{"compound": "FeNi₂(001) surface", "space_group": "No. 63", "system": "film 5.2 angstroms in thickness", "method": "PBEsol", "net magnetic moment μ [μB/atom]": 1.4}
{"compound": "ZrAg₅", "space_group": "No. 123", "system": "Cu(Ag) (site 3 of 3), 1/20 substitution", "method": "r2SCAN", "a-axis length [angstrom]": 2.982, "lattice constant c [angstrom]": 12.07, "average bond length at the dopant site (12 nearest neighbors) [angstrom]": 2.916, "relative variation of the volume per atom [%]": -1.168}
{"compound": "NbSn₃S₈", "space_group": "No. 10", "system": "2D sheet, 2-layer-thick film", "method": "HSEsol", "electron work function [eV]": 5.9}
{"compound": "SrPdAuAs₂", "system": "(100)-oriented slab, ~9 Å thick, indexed on the ordered crystal's axes", "method": "HSE06", "electronic density of states near the Fermi level (within about 0.2 eV) [states/eV per atom]": 0.296}